First-principles data

rhodium thermal ALD on Rh(111), metal precursor [RhCl(CO)2]2, co-reactant H2O, doses: 10 Pa for 2 s then 100 Pa for 10 s, with 5 s purges by a mean-field microkinetic model on optB88-vdW//rev-vdW-DF2 (worse than guessing on published processes) (remark: this model missed its lab check; the model has no sink for the precursor's carbon, so any that stays limits growth; no growth of Rh; that may be false, as this functional puts deposition too far uphill) => net growth per cycle (GPC) of Rh at 100 °C 0.00 atoms/nm², net growth per cycle (GPC) of Rh at 200 °C 0.012 atoms/nm²